Simulation summary

crystal & symmetry & functional & result \\
\hline
PdZn2 & Pnma & LDA & density 9.90 g/cm^3; N(E_F) 0.21 per eV per atom \\
Rh3Tl2Pb & P6/mmm & PBEsol & density 12.57 g/cm^3; N(E_F) 0.51 per eV per atom \\
NbBr2F2 & Cmmm & rev-vdW-DF2 & density 4.45 g/cm^3 \\
AgBrCl4 & I4/mcm & r²SCAN+rVV10 & density 3.81 g/cm^3; energy of cohesion 1.91 eV per atom \\
AsPS3 & C2 & r²SCAN+D4 & density 2.81 g/cm^3; energy relative to competing phases 50 meV per atom \\
KSb2 & Fd-3m & r2SCAN & density 4.91 g/cm^3; energy relative to competing phases 80 meV per atom; energy of cohesion 2.30 eV per atom; N(E_F) 0.38 per eV per atom \\
Li3Pd2Pt & P-62m & r2SCAN & density 8.70 g/cm^3; energy relative to competing phases 2 meV per atom; energy of cohesion 3.59 eV per atom; N(E_F) 0.37 per eV per atom \\
BaZnS2 & Cmc21 & r²SCAN+rVV10 & density 4.54 g/cm^3; energy of cohesion 4.22 eV per atom \\